Simulation summary

Within r2SCAN+rVV10, CsCuSc2S4 (P2/m) is found to have a calculated electronic band gap of 1.18 eV.
MgZn2Be3Te6 (I-42d) was studied in hybrid DFT (HSE06), where its calculated electronic band gap equals 2.85 eV.
Within DFT (r2SCAN), LiCaB9 (C2/m) is found to have a calculated electronic band gap of 0.09 eV.
SrLa2GeTe2 (P-3m1) was studied in r2SCAN+rVV10, where its calculated electronic band gap equals 0.21 eV.